Simulation summary

Within r²SCAN, the (100) facet of Ga₄Al₂P₄S₃ (Cmc2₁) is found to have a surface energy γ of 0.59 J/m^2.
Within r²SCAN, spinel zinc cobaltite (temperature: 300) is found to have a r2SCAN-BTE phonon thermal conductivity at room temperature, maximised over all directions of 57.73 W m⁻¹ K⁻¹, an isotopically pure average lattice thermal conductivity at room temperature (r2SCAN, BTE) of 60.01 W m⁻¹ K⁻¹, a four-phonon contribution to the total scattering rate of heat-carrying phonons at room temperature (BTE, r2SCAN) of 4.1 %, a phonon mean free path at which the normalized cumulative κL reaches 0.5 (BTE with r2SCAN, T = 300 K) of 216.4 nm, a r2SCAN-BTE κl ∥ a at room temperature of 57.73 W m⁻¹ K⁻¹ and a phonon thermal conductivity along b at room temperature from r²SCAN Boltzmann transport calculations of 57.73 W m⁻¹ K⁻¹.